Simulation summary

NiPtCoFe3 in P4mm
functional: PBEsol
V/N: 11.8 Å³/atom

Cd3Mg3Se5Te in P3m1, I_Se defect (site 5 of 5), 1/20 substitution
functional: MACE-MPA-0 (machine-learned potential)
substitution energy: 0.94 eV

(11-20) ZrVCN surface in R-3m, t_film = 4.6 Å
functional: MACE-MPA-0 (machine-learned potential)
γ_surf: 2.40 J m-2

(11-20) BeBaPH surface in P3m1, t_film = 13.9 Å
functional: HSE06
CBM depth below vacuum: 1.91 eV

ordered Sn0.3Ge0.7 in Imm2, V_Sn^{×} defect (site 3 of 3), Sn-rich environment, 30 atoms per supercell
functional: r2SCAN+SOC
remark: doubtful: it includes the strain energy of another functional's geometry
formation energy E_f: 2.74 eV

Ta10W8CoRu in I4/mmm
functional: r2SCAN+rVV10
E_f: -0.13 eV atom⁻¹

AlCuTe2, V_Cu^{×} defect in a sheet, 36-atom supercell
functional: r2SCAN
largest local magnetic moment (spin contribution): 0.066 μ_B

Zr3Pt4Sb4 in I-42m, neutral Zr-on-Sb antisite (4-fold site), 33-atom cell, from the pure elements
functional: r2SCAN+D3(BJ)
formation energy E_f: 1.89 eV

TlK, (11-20) surface slab, t ≈ 11 Å, outermost Tl atoms replaced with In
functional: HSE06
remark: doubtful: this k-mesh is coarse for a metal
work function Φ: 2.56 eV

Cu12PtNi3 in Im-3m
functional: PBEsol+DMFT
largest screened d-shell local moment in the paramagnetic phase: 0.179 μ_B
largest unscreened (instantaneous) d-shell local moment: 0.961 μ_B
ratio of the quasiparticle effective mass to the band mass: 1.300

Al4RhIr2Ti in R-3m
functional: PBEsol
remark: not the ground state
E_f: -0.82 eV atom⁻¹

Os6WCr in P-3m1
functional: MACE-MPA-0 (machine-learned potential)
V/N: 14.2 Å³/atom

AuIn8Bi2, (100) film, about 8 Å thick (on the ordered crystal's own axes), with Ag for the outermost In
functional: r2SCAN
remark: doubtful
average DOS within approximately ±0.2 eV of the Fermi level: 0.469 states/eV per atom

ScNi3PtAu in R3m
functional: HSE06
V/N: 13.9 Å³/atom

(0001) Al2CoFe4 surface in R-3m, t_film = 5.8 Å
functional: r2SCAN
work function Φ: 4.32 eV

Ga5Al3Sb8 in Cm, Ge substituting for Al (site 2 of 3), 1 in 6
functional: LDA
computed electronic gap between occupied and empty levels: 0.000 eV